DFT results

dissociation of adsorbed Al(N(CH3)2)I into Al(N(CH3)2)* and I* on Al-terminated γ-TiAl(110) by rev-vdW-DF2 (remark: this method puts whole depositions too far uphill) -> reaction energy with each species adsorbed separately 0.74 eV
F on O's site in amorphous In-Ga-Zn oxide (In:Ga:Zn = 4:1:1), at an O site originally bonded to In at 2.11 Å, In at 2.11 Å, In at 2.11 Å by HSE06 (remark: a learned potential made the glass; not checked against measurements; one site in one model; may include the glass's own relaxation; in a larger cell the conduction band may take its electrons) -> charge-state transition level (−/+) under the CBM -0.95 eV